{"formula": "ilmenite-type TiSnO3", "xc": "HSE06", "density of states effective mass of holes calculated with the HSE06 hybrid functional [m0]": 0.48, "hole Fermi surface complexity factor (HSE06)": 1.0, "smallest principal hole effective mass (HSE06) [m0]": 0.49, "HSE06 hole effective mass along the heaviest direction [m0]": 0.51, "smallest HSE06 direct gap between the top two valence bands near the band edge [eV]": 2.65, "assured hole complexity factor calculated with the HSE06 hybrid functional": 1.0}
{"formula": "(010)-oriented Na2CaCrRe2B9P15 surface", "sg": "Cm, #8", "case": "no spin", "xc": "r2SCAN", "γ_surf [J/m²]": 1.9}
{"formula": "CsRbTlAsTe3", "sg": "P213, #198", "case": "temperature: 300", "xc": "Boltzmann equation in r²SCAN+rVV10", "direction-averaged lattice contribution to the thermal conductivity at 300 K from Boltzmann transport theory at the r2SCAN level [W/m-K]": 0.26, "smallest eigenvalue of the κL tensor at 300 K (r2SCAN-BTE) [W/m-K]": 0.26, "lattice thermal conductivity anisotropy ratio κ_max/κ_min at 300 K (BTE, r2SCAN)": 1.00, "mean relative phonon linewidth at 300 K (dispersion-corrected r2SCAN) [%]": 5.6, "off-diagonal share of the phonon thermal conductivity at 300 K (r2SCAN including dispersion interactions) [%]": 47}
{"formula": "LaTaO4 (lanthanum tantalate)", "sg": "P2/c, #13", "xc": "r2SCAN", "theoretical density [g/cc]": 7.69, "energy above the lowest-energy combination of other phases [meV atom⁻¹]": 6, "atomization energy per atom [eV/atom]": 7.39}
{"formula": "Zn2TiNbO6", "sg": "R-3, #148", "xc": "r2SCAN", "bulk modulus B [GPa]": 119}
{"formula": "NaCr2RhO8", "sg": "C2/m, #12", "xc": "r²SCAN+U", "volume per atom [Å3/atom]": 13}
{"formula": "Ti4Ge2N7", "sg": "R-3m, #166", "xc": "r²SCAN+rVV10", "polarised reflectance contrast ΔR at 633 nm [points]": 17, "average interband ε2 from 800 to 2500 nm": 20.7, "mean absorption cross section per unit volume of a small sphere in water at wavelengths from 700 to 1350 nm [μm² per μm³]": 20.7, "mean absorption cross section per unit volume of a small sphere in water at wavelengths from 400 to 700 nm [μm² per μm³]": 16.6}
{"formula": "Zn2InPSe2", "sg": "P3m1, #156", "case": "temperature: 300", "xc": "Boltzmann equation in r²SCAN+rVV10", "direction-averaged lattice thermal conductivity κL at 300 K from dispersion-corrected r2SCAN [W/m-K]": 13.8, "smallest eigenvalue of the κL tensor at 300 K (r2SCAN-BTE) [W/m-K]": 12.50, "lattice thermal conductivity anisotropy ratio κ_max/κ_min at 300 K (BTE, r2SCAN)": 1.16, "mean relative phonon linewidth at 300 K (BTE, r2SCAN) [%]": 0.88, "proportion of κL due to wave-like phonon tunnelling at 300 K (Boltzmann equation, r2SCAN) [%]": 0.84}
{"formula": "AlB2-type zirconium diboride", "case": "spin-orbit: if heavy", "xc": "r2SCAN", "r2SCAN electron-phonon resistivity at 300 K in the lowest-resistivity direction, including any SOC correction [μΩ·cm]": 4.84, "ratio of worst-direction to best-direction resistivity in r2SCAN, after any SOC correction": 1.23, "r2SCAN Ziman electron-phonon resistivity at 77 K, SOC-corrected where applicable [μΩ·cm]": 0.25, "phonon-limited TCR at 300 K [% per K]": 0.518, "electron Drude lifetime τD at T = 300 K from r2SCAN, with spin–orbit correction if any [fs]": 46.1, "ħω_p (r2SCAN, incl. any SOC correction) [eV]": 4.54}
{"formula": "AgAuGaAlTe4", "sg": "I-4, #82", "case": "temperature: 300", "xc": "PBEsol", "phonon thermal conductivity κph in the best heat-conducting direction at 300 K (Boltzmann transport, PBEsol functional) [W/m-K]": 1.09, "orientation-averaged κph at 300 K with all elements monoisotopic, from PBEsol Boltzmann transport [W/m-K]": 1.05, "proportion of heat-carrying phonon scattering caused by 4-phonon interactions at 300 K (Peierls-Boltzmann equation, DFT-PBEsol) [%]": 27.3, "phonon mean free path at 50% cumulative lattice thermal conductivity at 300 K (BTE, PBEsol) [nm]": 50.0, "lattice thermal conductivity along the a axis at 300 K from the Boltzmann transport equation with the PBEsol functional [W/m-K]": 1.09, "κph,b (300 K, PBEsol BTE) [W/m-K]": 1.09}
{"formula": "BaAu2SnTe4", "sg": "P-421c, #114", "xc": "DD-RSH-CAM with spin-orbit coupling", "calculated excess of the smallest direct bandgap over the fundamental bandgap at the DD-RSH-CAM level [eV]": 0.21}
{"formula": "CrRhF6", "sg": "R-3", "case": "start: r²SCAN", "xc": "spin-polarised G0W0 from r²SCAN", "lowest empty d level relative to the conduction band minimum (G0W0 on top of r²SCAN) [eV]": 0.00}